Computed values

We ran HISS on Ba2AuN (R3m) and found that its calculated band gap is 1.49 eV.
When nickel(II) pyrovanadate (C2/m) is calculated with PBEsol+U, the calculated band gap is 1.86 eV.
We ran HISS on Ni3Sn2 (R-3m) and found that its calculated band gap is 0.00 eV.
Experimentally, TaRh (phase not stated) has a band gap of 0 eV (a metal, no gap). We ran DFT-PBEsol on TaRh (P4/mmm) and found that its calculated band gap is 0.00 eV.
We ran DFT-HSE06 on the CaCu2Al (10-10) surface (P63/mmc) (10.9 Å thin film) and found that its calculated band gap is 0.00 eV.
When Ag2AlGaTe4 (P21) is calculated with DFT-HSE06, the calculated band gap is 1.57 eV.
We ran DFT-HSE06 on the Ag2CuAl2 (10-11) surface (R-3m) (9.9 Å thin film) and found that its calculated band gap is 0.00 eV.
We ran DFT-r2SCAN on the (010) surface of ScNb2O6 (P21/c) (9.5 Å film) and found that its calculated band gap is 0.56 eV.
When Mn2FePtNi4 (P-1) is calculated with DFT-HSE06, the calculated band gap is 0.00 eV.
When AuN2Te (P-1) is calculated with r2SCAN+D3(BJ), the calculated band gap is 1.11 eV.
We ran HSE03+SOC on the CsKZnSn (0 1 0) surface (Ama2) (12.3 Å thin film) (remark: doubtful: the gap is so narrow that the bands may be crossed or inverted) and found that its calculated band gap is 0.03 eV.
We ran DFT-r2SCAN on LaIr2O6 (P-31m) and found that its calculated band gap is 0.00 eV.
We ran r2SCAN+SOC on the Pt3CuAl2 (1 1 0) surface (P4/mmm) (4.0 Å thin film) and found that its calculated band gap is 0.00 eV.
When FrScSe2 (P63/mmc) is calculated with DFT-HSE06, the calculated band gap is 2.26 eV.
We ran DFT-PBEsol on the MnFe3Ni (1 1 0) surface (I4mm) (3.9 Å thin film) (remark: doubtful) and found that its calculated band gap is 0.00 eV.
We ran rev-vdW-DF2 on Zr4S3OH4Br4 (R3m) and found that its calculated band gap is 2.17 eV.
When V2MoS6 (C2/m) is calculated with DFT (LDA), the calculated band gap is 0.00 eV.
When KLi2LuSb2 (P-3m1) is calculated with DFT-HSE06, the calculated band gap is 1.18 eV.
In experiments on AgNbO3 (perovskite), the band gap is 2.8 eV. When cubic silver metaniobate is calculated with DFT-HSE06, the calculated band gap is 2.73 eV.
We ran DFT-HSE06 on Na2Li2HfO4 (C2/m) and found that its calculated band gap is 4.92 eV.
When the Y2PtAl (1 1 0) surface (P4/mmm) (7.5 Å thin film) is calculated with DFT-HSE06, the calculated band gap is 0.00 eV.
We ran DFT-r2SCAN on the (100) surface of LaRhAgGa2 (P4/nmm) (6.5 Å film) and found that its calculated band gap is 0.00 eV.
We ran HISS on the Zr2TiO6 (1 0 1) surface (P42/mnm) (8.5 Å thin film) and found that its calculated band gap is 6.36 eV.
We ran DFT-HSE06 on the Sr3Ga4 (1 0 0) surface (Immm) (10.7 Å thin film) and found that its calculated band gap is 0.00 eV.